Calculated properties

When Zr6P2O (C2/m) is calculated with LDA, the shear elastic modulus is 76 GPa and the tensile modulus is 198 GPa.

When a (112)-oriented surface of ZnInAlO4 (Cmcm) is calculated with r2SCAN, the E_surf is 1.2 J/m2.